{"formula": "PdPtGe", "sg": "Cm", "xc": "optB88-vdW", "density of states within about 0.4 eV of the Fermi level [states/eV per atom]": 0.241}
{"formula": "Ti6CN5", "sg": "#12", "case": "(010) surface plane, film 4.5 angstroms in thickness", "xc": "PET-OMat-S (machine-learned potential)", "surface energy [J/m2]": 2.76}